Computed values

Compound	Symmetry	Case	Method	Remark	Isotropic ²⁵Mg hyperfine coupling a [MHz]	Axial ²⁵Mg hyperfine coupling b (A∥ = a + 2b) [MHz]
4H-SiC	P63mc	Cl on C's site next to Mg on Si's site, 4H polytype, charge 0, spin 1/2, on the hexagonal site of C and the quasi-cubic site of Si, about C1 symmetry, nucleus: Mg with 3 C at 2.02 to 2.03 Å and 1 Cl at 2.32 Å, part of the defect, 3.87 Å from the atom with the most spin	HSE06 hybrid DFT	the isotropic part lacks core polarization	0.05	-0.06